First-principles data

Task: estimate the PBEsol on HSE06 bands with spin–orbit coupling result for Mg₂PbS₃ (#164).
Answer: μ_n (directional avg., T = 300 K) 51.27 cm²/Vs, basal-plane electron mobility at 300 K 39.71 cm²/Vs, electron mobility μ_e in the c direction at 300 K 74.39 cm²/Vs, Tr(μ_h)/3 at T = 300 K 68.28 cm²/Vs, basal-plane μ_p at 300 K 41.13 cm²/Vs and μ_h along c at 300 K 122.6 cm²/Vs

Task: estimate the LDA result for ZrOSe (#129).
Answer: computed bandgap 0.41 eV